First-principles data

Crystal  Symmetry  Case  Method  Remark  Theoretical band gap [eV]  measured
Zn2SnGeO6  R3  -  HSE06@PBE  -  2.8  -
Cs₂SiF₆ (cesium silicofluoride)  Fm3̄m  5 GPa  HSE06@PBE  -  10.3  -
ordered Cd₃As₁.₅P₀.₅  R3̄m  -  DFT-PBE  -  0.0  -
Cd4SSeTe2  Pm  -  DFT-HSE06  -  0.7  -
ordered AlP₀.₇₅Sb₀.₂₅  R3m  uniaxial [0001] strain of +2%  rev-vdW-DF2  doubtful: the gap is so narrow that the bands may be crossed or inverted  0.1  -
AlKO₆Ti₂  P4/mmm  fixed KScTi₂O₆ cell  DFT-HSE06  -  2.2  -
ordered TiS₁.₅Se₀.₅  -  freestanding sheet  DFT-r2SCAN  -  0.6  -
ordered GeS₀.₁₂₅Se₀.₃₇₅Te₀.₅  Pm  uniaxial [010] strain of +2.4%  DFT (LDA)  -  0.4  -
ordered Al₀.₇₅Ga₀.₂₅Bi  P4̄3m  -  PBEsol0  doubtful: the run may have ended in a false, metastable or unconverged electronic or spin state  0.0  -
InAlO3  Imma  -  LAK  -  2.7  -
CuInS₂ (copper indium disulfide)  P6₃/mmc  -  DFT-HSE06  -  2.1  CuInS2 (chalcopyrite): band gap = 1.5 eV (direct, rounded value)
GeI₃Tl  R3m  -  HSE06@PBE  -  1.3  -